{"compound": "trigonal CsKBiF₆", "space_group": "P3m1", "method": "HSE06", "calculated band gap [eV]": 0.00}
{"compound": "rhombohedral AgGeP", "space_group": "R3m", "method": "PBEsol", "remark": "doubtful", "mean electronic relative permittivity": 13.56, "long-wavelength refractive index (mean over directions)": 3.683}
{"compound": "rhombohedral CrAlCl₆", "space_group": "R3̄", "method": "HSE06", "energy of formation [eV per atom]": -1.39}
{"compound": "rhombohedral LaAgZn₂", "space_group": "R3̄m", "method": "PBEsol", "volume [Å³ per atom]": 21.0}
{"compound": "tetragonal Ag₂ZnI₄", "space_group": "I4̄", "method": "PBEsol", "hole mass (harmonic mean over directions) [m_e]": 0.486, "shear modulus (Hill average) [GPa]": 7.80, "Young's modulus (Hill average) [GPa]": 20.41, "elastic constant C11 [GPa]": 25.83, "elastic constant C12 [GPa]": 17.54}
{"compound": "rhombohedral ordered PbS₀.₂₅Se₀.₅Te₀.₂₅", "space_group": "R3m", "method": "HSE06", "calculated band gap [eV]": 0.88}
{"compound": "monoclinic Y₃LuB₄", "space_group": "Cm", "method": "MS-B86bl", "volume [Å³ per atom]": 18.0}
{"compound": "tetragonal TaGe₂", "space_group": "I4/mmm", "method": "rev-vdW-DF2", "energy of formation [eV per atom]": -0.18}
{"compound": "rhombohedral Pb₃CdSTe₃", "space_group": "R3m", "method": "r2SCAN", "energy of formation [eV per atom]": -0.52}
{"compound": "tetragonal ordered Mg₀.₄Cd₀.₂Zn₀.₄Se", "space_group": "I4̄m2", "method": "HISS", "elastic Debye temperature [K]": 251.1}
{"compound": "cubic Li₃Ga", "space_group": "Fm3̄m", "system": "under 3 GPa", "method": "BEEF-vdW", "density of states within about 0.2 eV of the Fermi level [states/eV per atom]": 0.375, "mean Fermi velocity [10⁵ m/s]": 8.383}
{"compound": "cubic ZnCd₂", "space_group": "Fm3̄m", "system": "using the ZnSn₂ cell parameters", "method": "PBEsol", "Drude plasma energy (mean over directions) [eV]": 7.832, "resistivity times mean free path, ρλ (mean over directions) [10⁻¹⁶ Ω m²]": 9.972}
{"compound": "rhombohedral WAl₅", "space_group": "R32", "method": "MACE-MPA-0 (machine-learned potential)", "lowest optical phonon at the zone centre (negative if imaginary) [cm⁻¹]": 153.3}
{"compound": "CaLuSe2", "space_group": "R-3m", "method": "PBEsol", "energy of formation [eV per atom]": -1.84}
{"compound": "orthorhombic Mo₂IrCuAl₂", "space_group": "F222", "method": "HSE06", "remark": "without LO-TO splitting", "top optical phonon [cm⁻¹]": 378}
{"compound": "orthorhombic HfSiC₂", "space_group": "Pmn2₁", "method": "r2SCAN+SOC", "density of states within about 0.2 eV of the Fermi level [states/eV per atom]": 0.140}
{"compound": "theta-TaN", "space_group": "P6̄m2", "system": "biaxial ε∥ = -1.5%, (101̄0) plane", "method": "PBEsol", "lowest optical phonon at the zone centre (negative if imaginary) [cm⁻¹]": 544.4}
{"compound": "hexagonal Sc₃RuRh₂Ga₃", "space_group": "P6̄2m", "method": "PET-OMAD-S (machine-learned potential)", "elastic constant C44 [GPa]": 57.75, "Poisson's ratio (Hill average)": 0.350, "longitudinal speed of sound in a polycrystal [km/s]": 4.935, "transverse speed of sound in a polycrystal [km/s]": 2.371, "elastic Debye temperature [K]": 314.7}
{"compound": "Tl3TeBr", "space_group": "C2/m", "system": "+1.5% biaxial strain in the (100) plane", "method": "SevenNet-l3i5 (machine-learned potential)", "remark": "without LO-TO splitting", "top optical phonon [cm⁻¹]": 91}
{"compound": "LiBaSrO6I", "space_group": "R3", "method": "SCAN+rVV10", "remark": "doubtful: it includes the strain energy of another functional's geometry", "energy of formation [eV per atom]": -2.20}
{"compound": "rhombohedral Al₇N₂P₄As", "space_group": "R3m", "method": "MACE-MPA-0 (machine-learned potential)", "bulk modulus [GPa]": 98}
{"compound": "Mg4Bi6O13", "space_group": "Amm2", "method": "r2SCAN", "density [g/cm³]": 7.280, "mean distance to the nearest neighbour [Å]": 2.013, "lattice constant a [Å]": 7.200, "lattice constant b [Å]": 15.95, "lattice constant c [Å]": 6.192, "mean distance from the Mg site to its 7 nearest neighbours [Å]": 2.525}
{"compound": "AuGeTe4", "space_group": "C2/m", "system": "-2.4% biaxial strain in the (010) plane", "method": "PBEsol", "lattice constant a [Å]": 12.33, "lattice constant b [Å]": 4.284, "lattice constant c [Å]": 6.915, "density [g/cm³]": 8.515, "mean distance to the nearest neighbour [Å]": 2.770, "shortest distance from Te to its first shell of neighbours [Å]": 2.736}
{"compound": "orthorhombic NbTiAl", "space_group": "Imma", "system": "using the NbVAl cell parameters", "method": "LDA", "density of states within about 0.2 eV of the Fermi level [states/eV per atom]": 0.931}